Calculated properties

an optimally tuned hybrid (PBE-based, with a spin-orbit correction) predicts that Ba₃Sc₂O₅I₂ (space group I4/mmm, tetragonal) has a calculated difference between the minimum direct gap and the fundamental gap with the optimally tuned hybrid functional of 0.01 eV.
an optimally tuned hybrid (PBE-based, with a spin-orbit correction) gives vacancy-ordered double perovskite Cs₂HfBr₆ a calculated difference between the minimum direct gap and the fundamental gap with the optimally tuned hybrid functional of 0.00 eV.